When cubic CsCrSnCl6 (cesium chromium tin chloride) (F-43m) is calculated with r2SCAN+U, the energy of formation is -1.5 eV/atom.

We ran r2SCANh on monoclinic BaCa4S5 (barium calcium sulfide) (C2/m) and found that its energy of formation is -2.4 eV/atom.

We ran r²SCAN on orthorhombic Fe3Si2 (iron silicide) (Pnma) and found that its energy of formation is -0.2 eV/atom.

We ran r²SCAN on rhombohedral Lu3O4Cl (R-3m) and found that its energy of formation is -3.6 eV/atom.

We ran r²SCAN on rhombohedral KRa2IO6 (R-3) and found that its energy of formation is -1.9 eV/atom.

We ran r2SCAN+rVV10 on tetragonal BaP4 (barium phosphide) (I-4m2) and found that its energy of formation is -0.6 eV/atom.

When orthorhombic Er2Ir3Si5 (erbium iridium silicide) (Ibam) is calculated with GGA-PBE, the energy of formation is -1.0 eV/atom.

We ran r2SCAN+rVV10 on cubic Cs2SiI6 (Fm-3m) and found that its energy of formation is -1.0 eV/atom.

We ran r2SCAN+rVV10 on Ca2RuO3Br (Cmcm) and found that its energy of formation is -2.2 eV/atom.

In experiments on Hg3O2(SO4) (schuetteite, P3121), the formation enthalpy is -932.4 kJ/mol (298.15 K). We ran r2SCAN+rVV10 on monoclinic basic mercuric sulfate (Hg3O2(SO4)) (Cm) and found that its energy of formation is -0.9 eV/atom.

We ran r²SCAN on tetragonal Na4Sr2O(PO4)2 (I4/mmm) and found that its energy of formation is -2.6 eV/atom.

We ran r²SCAN on hexagonal RbLuCdF6 (rubidium lutetium cadmium fluoride) (P-6) and found that its energy of formation is -3.4 eV/atom.

When chalcopyrite CuBS2 is calculated with r2SCAN+rVV10, the energy of formation is -0.5 eV/atom.

We ran r²SCAN on tetragonal V5OsSi2 (vanadium osmium silicide) (P-4m2) and found that its energy of formation is -0.6 eV/atom.

We ran GGA-PBE on tetragonal LiTi2Ni3Sb3 (lithium titanium nickel antimonide) (I-4m2) and found that its energy of formation is -0.6 eV/atom.

We ran r2SCAN+U on tetragonal AlV2O4 (aluminum vanadium oxide) (I41md) and found that its energy of formation is -2.8 eV/atom.

In experiments on CaCO3 (R-3c), the formation enthalpy is -1207.6 kJ/mol, or -2.5032 eV/atom (298 K). When vaterite calcium carbonate (Ama2 model) is calculated with GGA-PBE, the energy of formation is -2.2 eV/atom.

When Pt2CuZn (P4/mmm) is calculated with r²SCAN, the energy of formation is -0.4 eV/atom.

We ran r2SCAN+U on trigonal RbFe(SeO4)2 (P321) and found that its energy of formation is -1.2 eV/atom.

When rhombohedral SrTaF7 (strontium tantalum fluoride) (R3m) is calculated with PBE0, the energy of formation is -3.7 eV/atom.

We ran GGA-PBE on triclinic NaCrSiO4 (P1) and found that its energy of formation is -2.2 eV/atom.

We ran GGA-PBE on tetragonal lithium hexafluoromolybdate(IV) (Li2MoF6) (P42/mnm) and found that its energy of formation is -2.7 eV/atom.

When tetragonal AgAlSi2P4 (I-42m) is calculated with r2SCAN+rVV10, the energy of formation is -0.3 eV/atom.

We ran r2SCANh on Ac4BiO4Br (Cmmm) and found that its energy of formation is -3.2 eV/atom.

When cubic PtSiS (P213) is calculated with r²SCAN, the energy of formation is -0.8 eV/atom.

We ran r²SCAN on rhombohedral ZrTi4N5 (zirconium titanium nitride) (R-3m) and found that its energy of formation is -1.9 eV/atom.

We ran r²SCAN on tetragonal CeRhGe3 (cerium rhodium germanide) (I4mm) and found that its energy of formation is -0.8 eV/atom.

When rhombohedral Cs12Cr5O16F7 (R3) is calculated with HSE, the energy of formation is -2.2 eV/atom.

We ran r²SCAN on tetragonal intermetallic LaPd5Au2 (P4/mmm) and found that its energy of formation is -0.4 eV/atom.

When cubic K3OBr (Pm-3m) is calculated with GGA-PBE, the energy of formation is -1.3 eV/atom.

We ran r2SCAN+rVV10 on rhombohedral BiCd3I3 (bismuth cadmium iodide) (R3m) and found that its energy of formation is -0.4 eV/atom.

We ran r²SCAN on Li2LuAg (F-43m) and found that its energy of formation is 0.0 eV/atom.